First-principles data

Compound, Symmetry, System, Functional, Remark, Result
Ta3VC4, Pm-3m, -, r2SCAN meta-GGA, -, energy of formation -0.65 eV/atom
fcc Cu (100)/tetragonal Ca4As2O (001), -, -, r2SCAN+rVV10 with HSE06 band edges, this method failed a lab check: a barrier's change between two metals on one substrate, electron barrier 0.421 eV; hole barrier 1.44 eV
CdTeI, No. 12, -, r2SCAN+rVV10, -, energy of formation -0.50 eV/atom
P63/mmc AgAlO2(10-10) on F-43m InP(110), -, -, r2SCAN+rVV10 with HSE06 band edges, -, valence offset (film less substrate) -1.11 eV; conduction offset (film less substrate) 0.387 eV
C2221 BaNb2O6(021) on F-43m GaAs(100), -, -, r2SCAN+rVV10 with HSE06 band edges, -, valence offset (film less substrate) -4.31 eV; conduction offset (film less substrate) -1.28 eV
CaLaGa3, No. 63, -, r2SCAN meta-GGA, -, volume 24.9 Å³/atom
"β-(AlxGa1−x)2O3 (x = 0.375)/β-AlxIn1−xGaO3 (x = 0.5) interface, strained to β-Ga2O3 (010)", -, -, a dielectric-dependent hybrid+SOC, this method failed a lab check: barrier for holes, hole barrier from the first layer into the second -0.212 eV
Hf4GaC2, Cmcm, (011) surface, r2SCAN meta-GGA, -, surface energy 2.32 J/m2